Compound  Symmetry  Theory  Volume per atom [A^3/atom]
HfTiNb₂Si₈  Imm2  GGA-PBEsol  14.8